First-principles data

formula; space group; system; method; remark; enthalpy of formation [eV atom⁻¹]; lab value
orthorhombic calcium carbonate; No. 62; -; r2SCAN; -; -2.45; formation enthalpy = -1207 kJ/mol (orthorhombic)
hexagonal Pb5HgTe6; No. 187; -; PBE; -; -0.27; -
Ir3Se8; R-3; -; MACE-MPA-0 (machine-learned potential); -; -0.31; -
MoSeTe; -; sheet; LDA; doubtful: it includes the strain energy of another functional's geometry; -0.36; -
2H-CuAlO2; P63/mmc; -; PW91; -; -2.11; -
rhombohedral Cd3ZnSSe3; No. 160; -; PET-OMat-S (machine-learned potential); -; -0.64; -
trigonal Sn2GeTe3; No. 164; -; PBEsol; -; -0.23; -
rhombohedral germanium(II) telluride; -; -; WC; -; -0.12; formation enthalpy = -7.8 kcal/mol (298 K)